We ran LDA on PtSnS2TeSe [Pm, #6] (remark: doubtful: it includes the strain energy of another functional's geometry) and found that its excess enthalpy over a mechanical mixture of P3m1 SnPtS2Se2 and P3m1 SnPtS2Te2 is 8.324 meV atom⁻¹.